| formula | space group | case | theory | remark | calculated largest gap near EF [eV] |
|---|---|---|---|---|---|
| SnGe3O8 | P2/m | Se substituting for O (site 3 of 4), 1 in 32 | DFT-LDA | doubtful | 0.541 |